Compound, Symmetry, System, Theory, Remark, Energy of formation [eV]
Ni3 Ru1 Si8, Cmmm, "neutral Si monovacancy (VSi) (next to 2 Ni, 2 Ru and 6 Si), 24-atom host supercell, chemical potentials taken from the elemental phases", SevenNet-l3i5 (machine-learned potential), doubtful: it relaxed to a cell whose proportions differ from the given one's by over 8%, 1.11
Sn2SiGe3, P3m1, "neutral Ge interstitial, 24-atom cell, from the pure elements", DFT (LDA), doubtful: it includes the strain energy of another functional's geometry, 2.19
ordered Sc0.4In0.2Al0.4N, R-3m, "neutral N monovacancy (VN) (next to 3 Al and 3 Sc), 40-atom host supercell, chemical potentials taken from the elemental phases", PET-OMat-S (machine-learned potential), -, 3.57
Nb2CN, R-3m, "neutral C vacancy, 28-atom cell, from the pure elements", MACE-MPA-0 (machine-learned potential), -, 0.66
Bi2 Sb4 Te9, -, "neutral Sb on the Te site (SbTe) (site 3 of 9) in a sheet, 30-atom host supercell, chemical potentials taken from the elemental phases", DFT-PBEsol, doubtful, 1.05
ordered Hf0.5Ti1.5CN, Pmm2, "neutral Hf monovacancy (VHf), 32-atom host supercell, chemical potentials taken from the elemental phases", PET-OMAD-S (machine-learned potential), -, 6.15
ThSbTe, P4/nmm, "neutral Te-on-Th antisite, 24-atom cell, from the pure elements", PET-OMat-S (machine-learned potential), -, 3.38
Nb1 S7 Se1 W3, P3m1, "neutral S monovacancy (VS) (site 5 of 7), 36-atom host supercell, chemical potentials taken from the elemental phases", DFT-PBE, doubtful: it includes the strain energy of another functional's geometry, 3.13
Al1 As3 In2, I-4m2, "neutral In monovacancy (VIn), 30-atom host supercell, chemical potentials taken from the elemental phases", DFT-PBE, -, 3.33
Hg3Zn2SeTe4, Cm, "neutral Te vacancy (site 4 of 4), 30-atom cell, from the pure elements", SevenNet-0 (machine-learned potential), -, 1.30
Al8 Co3, C2/m, "neutral Al monovacancy (VAl) (site 4 of 4), 33-atom supercell, Co-rich conditions", SevenNet-0 (machine-learned potential), -, -0.87
ordered W0.75Mo0.25S1.75Se0.25, P3m1, "neutral W monovacancy (VW) (site 3 of 3), 48-atom host supercell, chemical potentials taken from the elemental phases", MACE-MPA-0 (machine-learned potential), doubtful: it includes the strain energy of another functional's geometry, 4.40
Hf1 S1 Te1, P3m1, "neutral S on the Te site (STe), 27-atom host supercell, chemical potentials taken from the elemental phases", DFT-PBEsol, doubtful: it includes the strain energy of another functional's geometry, -1.32
Al2 Cd3 O8 Sn1, Cm, "neutral Al monovacancy (VAl) (site 2 of 2), 28-atom host supercell, chemical potentials taken from the elemental phases", DFT (r2SCAN), doubtful: it includes the strain energy of another functional's geometry, 12.16
YAlO3, R3, "neutral Li interstitial, 40-atom cell, from the pure elements", DFT-PBE, -, 0.16
N5 Nb1 Ti4, R-3m, "neutral N monovacancy (VN) (site 1 of 3), 40-atom host supercell, chemical potentials taken from the elemental phases", DFT-PBEsol, -, 2.14
In3Ga2AlAs6, P3m1, "neutral Ga interstitial, 36-atom cell, from the pure elements", MACE-MPA-0 (machine-learned potential), -, 1.92
I1 Li1 O3, P3, "neutral interstitial F (F_i), 30-atom host supercell, chemical potentials taken from the elemental phases", DFT (LDA), doubtful: it includes the strain energy of another functional's geometry, 0.04
α-Sr3P2O8, R-3m, "neutral Sr monovacancy (VSr) (6-fold site), 52-atom host supercell, chemical potentials taken from the elemental phases", DFT (r2SCAN), -, 11.48
ordered AlP0.4As0.6, R3m, "neutral interstitial Li (Li_i), 40-atom host supercell, chemical potentials taken from the elemental phases", LAK, doubtful: it includes the strain energy of another functional's geometry, 0.98
ordered Ga0.5Al0.5As, R3m, "neutral As monovacancy (VAs) (next to 4 Ga), 32-atom host supercell, chemical potentials taken from the elemental phases", DFT-PBEsol, -, 3.00
ordered Sn0.2Si0.8C, R3m, "neutral C monovacancy (VC) (site 2 of 5), 30-atom host supercell, chemical potentials taken from the elemental phases", DFT (r2SCAN), -, 5.35
C2 Pb1 Si1, R3m, "neutral interstitial Li (Li_i), (0001) biaxial strain ε = -1% (indexed on the ordered crystal's axes), 28 atoms per cell, elemental reference states", r2SCAN+D3(BJ), doubtful: it includes the strain energy of another functional's geometry, 0.57
ordered SnS1.25Se0.75, Cm, "neutral S monovacancy (VS) (site 2 of 3), 24-atom host supercell, chemical potentials taken from the elemental phases", DFT-PBEsol, -, 1.57